[a collision-limit estimate on ωB97M-V//PBE0-D3(BJ)] the gas-phase reaction Hf(nBu)(NMe2)3 → Hf(NMe2)3 + nBu (remark: not checked against measurements): log10 of an upper bound on the high-pressure rate constant in s⁻¹ at 200 °C = -15.4, log10 of an upper bound on the high-pressure rate constant in s⁻¹ at 300 °C = -9.1, log10 of an upper bound on the high-pressure rate constant in s⁻¹ at 400 °C = -4.7
[transition-state theory on rev-vdW-DF2//r2SCAN+rVV10] a-SiO2 with a surface OH coverage of 4.1 per nm², reaction OH* + HexSH → C6H13S* + H2O (HexSH = hexanethiol), 1.45 nm² periodic slab, gas held at 10 Pa (remark: this method missed its lab check on sticking probabilities; one patch of a glass that a learned potential made; the slab has a lower form): log10 of the site-normalised net rate (s⁻¹) at 150 °C, parallel reactions not considered = -8.5, log10 of the site-normalised net rate (s⁻¹) at 250 °C, parallel reactions not considered = -7.2, log10 of the site-normalised net rate (s⁻¹) at 350 °C, parallel reactions not considered = -6.3, log10 of the site-normalised net rate (s⁻¹) at 450 °C, parallel reactions not considered = -5.6